First-principles data

Within PBEsol+DMFT at 1200 K with a fixed double counting, CoLaO3 (P-1, no. 2) (double counting: fixed, kelvin: 1200) is found to have a minimum of the magnetic-ion character at the VBM and at the CBM (DMFT, 0 if gapless or if the gap is set by a wide band) of 0.0 %.
Within PBEsol+DMFT at 600 K, Au3Mn4CaO12 (Im-3, no. 204) (double counting: following, kelvin: 600) is found to have a minimum of the magnetic-ion character at the VBM and at the CBM (DMFT, 0 if gapless or if the gap is set by a wide band) of 0.0 %.